{"formula": "C13H14Br2", "sg": "P-1", "xc": "r2SCAN+rVV10", "elastic constant C11 [GPa]": 16.9, "elastic constant C12 [GPa]": 8.6, "elastic constant C13 [GPa]": 3.4, "elastic constant C22 [GPa]": 14.4, "elastic constant C23 [GPa]": 5.3, "elastic constant C33 [GPa]": 17.5}
{"formula": "Sn3Se2S2", "sg": "No. 12", "xc": "r2SCAN+rVV10", "elastic constant C46 [GPa]": 0.8}
{"formula": "Y3Ru3Zn8", "sg": "Immm", "xc": "r²SCAN", "elastic constant C11 [GPa]": 166, "elastic constant C12 [GPa]": 70.9, "elastic constant C13 [GPa]": 81.0, "elastic constant C22 [GPa]": 144, "elastic constant C23 [GPa]": 78.1, "elastic constant C33 [GPa]": 154}
{"formula": "MgPdAu", "sg": "No. 8", "xc": "r²SCAN", "elastic constant C46 [GPa]": 0.8}
{"formula": "Sc3Au2In3", "sg": "P-62m", "xc": "r²SCAN", "elastic constant C11 [GPa]": 148, "elastic constant C12 [GPa]": 72.3, "elastic constant C13 [GPa]": 66.8, "elastic constant C33 [GPa]": 113, "elastic constant C44 [GPa]": 60.7}
{"formula": "ThAs2", "sg": "Pnma", "xc": "r²SCAN", "elastic constant C11 [GPa]": 151, "elastic constant C12 [GPa]": 65.1, "elastic constant C13 [GPa]": 66.4, "elastic constant C22 [GPa]": 166, "elastic constant C23 [GPa]": 54.8, "elastic constant C33 [GPa]": 167}
{"formula": "SrMn2(PO4)2", "sg": "No. 2", "xc": "r2SCAN+U", "elastic constant C24 [GPa]": 11.1, "elastic constant C25 [GPa]": 5.5, "elastic constant C26 [GPa]": -3.4, "elastic constant C34 [GPa]": -5.1, "elastic constant C35 [GPa]": -19.1, "elastic constant C36 [GPa]": 0.5}
{"formula": "Ca5Y3Se8", "sg": "No. 166", "xc": "r2SCAN+rVV10", "elastic constant C11 [GPa]": 119, "elastic constant C12 [GPa]": 31.4, "elastic constant C13 [GPa]": 45.1, "elastic constant C33 [GPa]": 105, "elastic constant C44 [GPa]": 56.6, "elastic constant C14 [GPa]": -19.1}
{"formula": "SrCo2SbN", "sg": "No. 63", "xc": "r²SCAN", "elastic constant C44 [GPa]": 45.4, "elastic constant C55 [GPa]": 61.3, "elastic constant C66 [GPa]": 42.6}
{"formula": "BaAg5In", "sg": "No. 119", "xc": "r²SCAN", "elastic constant C11 [GPa]": 97.8, "elastic constant C12 [GPa]": 54.6, "elastic constant C13 [GPa]": 41.1, "elastic constant C33 [GPa]": 112, "elastic constant C44 [GPa]": 16.1, "elastic constant C66 [GPa]": 15.5}
{"formula": "Sr2SiO4", "sg": "P21/m", "xc": "r²SCAN", "elastic constant C44 [GPa]": 28.8, "elastic constant C55 [GPa]": 44.5, "elastic constant C66 [GPa]": 19.5, "elastic constant C15 [GPa]": -31.6, "elastic constant C25 [GPa]": -1.2, "elastic constant C35 [GPa]": -16.8}
{"formula": "BaMnSiSe4", "sg": "No. 11", "xc": "r2SCAN+rVV10", "elastic constant C46 [GPa]": -0.4}